{"formula": "bare, unpassivated (110) RuAl", "case": "surface Ru atom (bonded to 6 Al and 4 Ru, and to 2 Cl of the adsorbate; 0.1 Å above the adsorbate-free surface's top heavy atom) beside reacted PCl3 (split into P (on Al and Ru) and 3 × Cl (on Al and Ru)), coverage 1.00 per nm²", "xc": "RPBE ΔSCF on r2SCAN+rVV10 geometries", "remark": "its lab check passed, but had no case like this; other products may be lower", "Ru 3d5/2 core-level shift with respect to the substrate line [eV]": 0.06}